Calculated properties

Compound & Symmetry & System & Functional & Remark & Result & lab value \\
\hline
AuSe & C2/m & (010) surface, 3.7 Å film & revPBE & - & work function 3.3 eV & - \\
Sn3N4 & I-43d & - & r2SCAN meta-GGA & - & calculated band gap 0.5 eV & Sn3N4 (γ, spinel, Fd-3m): band gap = 1.55 eV \\
L12 FeNi$_{3}$ & Pm-3m, cubic & - & DFT (PBEsol) & - & density 9.086 g/cm³; mean distance to the nearest neighbour 2.465 Å; lattice constant a 3.487 Å; mean distance from Ni to its 12 nearest neighbours 2.465 Å; mean distance from Fe to its 12 nearest neighbours 2.465 Å & a = 3.54 Å (L1_2) \\
ordered Sn$_{0.25}$Si$_{0.75}$ & P3m1, trigonal & (11-20) surface, 8.0 Å film with H-terminated surfaces & DFT (PBE) & - & calculated smallest direct gap 1.974 eV & - \\
Na2LiGaAs2 & Cmce & - & HSE06@PBE & - & calculated smallest direct gap 1.283 eV & - \\
Pt1 S4 Sn1 & P2/m, monoclinic & two-dimensional (2D) nanosheet, 3L & PBE+D3(BJ) & - & electron affinity 4.9 eV & - \\
Ir1 Ru1 & P4/mmm, tetragonal & (110) surface, 9.5 Å thick film & DFT (PBE) & - & density of states within about 0.2 eV of the Fermi level 1.271 states/eV per atom & - \\
ordered Hf$_{0.5}$Zr$_{0.5}$Mo$_{2}$ & F-43m, cubic & Mo-site Cr, with 25% chromium & DFT (PBE) & - & lattice constant a 7.479 Å; mean distance from the doped site to its 6 nearest neighbours 2.628 Å; change in volume per atom -4.381 % & - \\
dibismuth tritelluride & R-3m, rhombohedral & two-dimensional (2D) nanosheet, 2L & DFT-LDA & - & ionization potential 5.0 eV & Bi2Te3 (R-3m): ionisation energy = 5.3 eV (photoemission threshold) \\
ordered In$_{1.5}$Ga$_{0.5}$O$_{3}$ & R3, rhombohedral & Ga-site Zn, 1 of 4 replaced & DFT (PBE) & - & substitution energy 2.8 eV & - \\
hexagonal close-packed aluminium & - & (10-10) surface, 12.4 Å thick film & MS2 & doubtful: it includes the strain energy of another functional's geometry & surface energy 1.0 J/m² & Al (Fm-3m): mean surface energy = 0.98 J/m² (solid-vapor surface) \\
hcp Cu & P63/mmc & (10-10) surface, 6.6 Å film & DFT (PBEsol) & - & surface energy 1.7 J/m² & Cu (Fm-3m): mean surface energy = 1.6 J/m² (just below melting point, approximate) \\